polar orthorhombic Hf<sub>0.5</sub>Zr<sub>0.5</sub>O<sub>2</sub> with Ge substituting for 6.25% of the cations, +1% biaxially strained (111) film, disorder represented by a single Hf<sub>15</sub>Zr<sub>15</sub>Ge<sub>2</sub>O<sub>64</sub> SQS, concerted polarization flip along the tetragonal pathway by DFT-r2SCAN (remark: not checked against measurements; the tetragonal structure is distorted) => switching barrier 29.7 meV per formula unit, energy of the reversed state relative to the start, with the dopants left in place 13.0 meV per formula unit, spontaneous polarization (half the charge switched along c) 38.8 μC/cm²
Cl substituting for Mo at the coincidence interface of tetragonal MoSi2(110) with bcc Ta(110), 1 solute per 1.06 nm², 3:7 surface unit cell match, twist angle 24.7°, Ta strain 1.4% and -3.1% by DFT-r2SCAN (remark: not checked against measurements; an idealized interface, with no sites tried inside the Ta; a lower, rearranged form isn't counted; the conductor would break within itself first) => free-surface segregation energy from a substitutional site in bulk MoSi2 (negative if bound) (solute on the Ta fracture surface) -8.47 eV
surface reaction SiH<sub>3</sub>F_ads → SiH<sub>2</sub>F_ads + H_ads on single-crystal Ru(0001) by harmonic transition-state theory on rev-vdW-DF2 (remark: this method missed its lab check on barriers; it probably has a faster way to split; no saddle, as the path falls straight to the products; a reactant or product has no intact minimum; further bonds break past the saddle) => log10 of the backward rate constant in s⁻¹ (300 °C, per site at unit coverages) 12.4
amorphous SiO<sub>2</sub> with 4.1 OH groups/nm², Si atom (in a molecule with no bond to the surface; bonded to C and 3 Cl) of intact adsorbed Si(nPr)Cl3, surface concentration Γ = 0.69 nm⁻² by HSE06 ΔSCF on r2SCAN+rVV10 geometries (remark: not checked against measurements; one small patch, and a learned potential made the glass; the surface is metastable, as it has a lower form) => core-level Si 2p3/2 binding-energy shift (relative to Si bonded to C and 3 Cl in gaseous Si(nPr)Cl3) -0.37 eV
amorphous InGaZnO<sub>4</sub> quenched at 270 K/ps, In atom (bonded to 5 O; 3.58 Å from the defect) at interstitial H (charge +1; as a hydroxyl; nearest metals In at 2.7 Å, Zn at 2.8 Å, In at 2.8 Å, In at 3.1 Å and In at 3.1 Å) by LAK on r2SCAN geometries (remark: such values missed their lab check, which had only other elements; a learned potential made the glass; includes a lasting rearrangement of the glass; the sign means little, as η is near 1) => quadrupole coupling C_Q of ¹¹⁵In 272 MHz
bare Mo(110), C atom (bonded to H and 2 C, and to Mo of the surface) of intact adsorbed acetylacetone (enol), coverage 0.89 per nm² by RPBE ΔSCF on r2SCAN+rVV10 geometries (remark: not checked against measurements) => core-level C 1s binding-energy shift (relative to C bonded to H and 2 C in gaseous Hacac, after adding the adsorbate-free surface's work function) -1.44 eV
O<sub>2</sub> on the Mo/Si-terminated (110) surface of tetragonal MoSi<sub>2</sub> by rev-vdW-DF2 (remark: some starts fell apart, so it may be short-lived) => shortest bond from adsorbate O to surface Si 1.76 Å, shortest bond from adsorbate O to surface Mo 1.98 Å, O-O bond length within the adsorbate 1.45 Å
MeNH2 adsorbed on bare cubic TaN(100), distorted, coverage 0.65 per nm², intact by r2SCAN+rVV10 (remark: the thin slab distorts; the surface is metastable, as it has a lower form) => deformation energy of the surface 0.10 eV, deformation energy of the adsorbate 0.02 eV, interaction energy of the deformed adsorbate and surface -1.68 eV, nonlocal dispersion term of the adsorption energy -0.28 eV
a-SiCN:H with 39 at.% H (modeled as Si<sub>36</sub>N<sub>22</sub>C<sub>28</sub>H<sub>54</sub>), reaction Si-N + HBr → Si-Br + H-N of one molecule with one Si-N bond, Si–N scission at a site chosen as representative, 1.76 Å bond, target Si bound to 1 H, 1 N and 2 C, leaving-group N shared by 3 Si with its other bonds at 106° and 117° to the cleaved one by r2SCAN on r2SCAN+rVV10 geometries (remark: not checked against measurements; the glass is a bond-switching model) => energy of the molecule beside the bond before it reacts (relative to the free gas and the empty glass) 0.67 eV
F atom elimination from ZrF(OH)<sub>3</sub> upon gas-phase electron capture to leave the Zr(OH)<sub>3</sub>⁻ anion by B2GP-PLYP-D3(BJ)//ωB97X-D3(BJ) (remark: not checked against measurements) => thermochemical threshold energy at 0 K 6.40 eV
pair of neutral H and Bi atoms in vacuum, lowest-lying state found, central collision (b = 0), energy in the centre-of-mass frame by scalar-relativistic CCSD(T) (remark: not checked against measurements) => distance of closest approach (at 300 eV) 0.3904 Å, distance of closest approach (at 1000 eV) 0.232 Å, distance of closest approach (at 3000 eV) 0.1348 Å
the aqueous equilibrium [Fe(H2O)6]³⁺ + C6H4N3⁻ ⇌ [Fe(C6H5N3)(OH)(H2O)4]²⁺ + H2O, ligand, in any protonation state: benzotriazole by ωB97M-V/SMD//B3LYP-D4 with no outer waters (remark: this method missed its lab check; the method's mean absolute error on like measurements is 8.1 log units) => log10 of the binding constant at 25 °C 19.5, standard Gibbs energy of reaction at 25 °C -111.5 kJ/mol
4H-SiC (P63mc), B on C's site next to N on C's site, 4H polytype, charge +1, spin 1/2, on the hexagonal site of C and the quasi-cubic site of C, about C1 symmetry, nucleus: Si with 3 C at 1.87 to 1.91 Å and 1 B at 1.98 Å, 1.98 Å from the atom with the most spin by DFT-HSE06 => net spin on the atom (in its Voronoi cell) 0.053 electrons, net s spin on the atom (in its PAW sphere) 0.001 electrons, net p spin on the atom (in its PAW sphere) 0.029 electrons, net d spin on the atom (in its PAW sphere) 0.011 electrons
gas-phase reaction Ir(acac)(cod) → Ir(cod) + acac, acac: acetylacetonate, cod: 1,5-cyclooctadiene by a collision-limit estimate on r2SCAN-D4//PBE0-D3(BJ) with Lindemann falloff (remark: not checked against measurements) => log10 of an upper bound on the rate constant in s⁻¹ (300 °C, in 100 Pa of N2) -22.9
C dangling bond (backed by three Si, a C adatom over a second-layer C) near the interface of SiO2 on the polar faces of 4H-SiC, 0.4 Å into the amorphous SiO<sub>2</sub> from interface 1, the Si face (0001) of 4H-SiC against SiO<sub>2</sub> by DFT-HSE06 (remark: one site in one model; this method missed its lab check) => transition level above valence band of 4H-SiC (+1/0) 2.48 eV, transition level below conduction band of 4H-SiC (+1/0) 0.65 eV, transition level above valence band of amorphous SiO2 (+1/0) 4.68 eV, transition level below conduction band of amorphous SiO2 (+1/0) 2.79 eV
amorphous In-Ga-Zn oxide (In:Ga:Zn = 5:1:3), Ga atom (neighbours O at 1.89, 1.89, 1.99 and 2.02 Å; H at 1.71 Å; nearest metal In at 3.01 Å; 1.71 Å from the defect) at an O vacancy holding one H (charge +1; as H on metal; the missing O was bonded to 1 Ga and 2 Zn; nearest metals Ga at 1.8 Å, Zn at 2.0 Å, Zn at 2.3 Å, Zn at 2.9 Å and Zn at 3.2 Å) by LAK ΔSCF on r2SCAN geometries (remark: not checked against measurements; a learned potential made the glass; without the cell's charged background, about 0.2 eV higher per unit of positive charge) => core-level Ga 2p binding-energy shift (relative to its element's mean in the defect-free film) 0.63 eV